{"compound": "L10 FeAu", "method": "WC", "remark": "doubtful", "mean Fermi velocity [10⁵ m/s]": 3.730}
{"compound": "InBi", "space_group": "P-6m2", "system": "-2% uniaxial strain along [0001]", "method": "rev-vdW-DF2", "mean Fermi velocity [10⁵ m/s]": 9.368}